Simulation summary

Calculations on Ba₄IrO₆(O₂) (C2/m, no. 12) with DFT (r2SCAN) yield a calculated density of 6.99 g/cm^3, a signed distance to the hull of all other phases (positive above) of -13 meV/atom and a cohesion energy of 5.14 eV atom⁻¹. Calculations on Na6Li6Hf4Ti3S18 (P-1) with DFT (r2SCAN) yield a calculated density of 3.80 g/cm^3, a signed distance to the hull of all other phases (positive above) of 95 meV/atom, a cohesion energy of 4.53 eV atom⁻¹ and a total DOS at the Fermi energy of 0.25 per eV per atom. Calculations on CuInTe₂ (Pna2₁, no. 33) with r2SCAN+rVV10 yield a calculated density of 6.04 g/cm^3 and a cohesion energy of 3.27 eV atom⁻¹. Experiment gives CuInTe2 (I-42d) a cohesive energy of 2.78 eV per atom (mass spectrometry). Experiment gives CuInTe2 (chalcopyrite, I-42d) a density of 6.1 g/cm³. With DFT (r2SCAN), we obtain for FeCoSb (F4̄3m, no. 216) a calculated density of 8.15 g/cm^3, a signed distance to the hull of all other phases (positive above) of 139 meV/atom, a cohesion energy of 4.01 eV atom⁻¹ and a total DOS at the Fermi energy of 0.21 per eV per atom.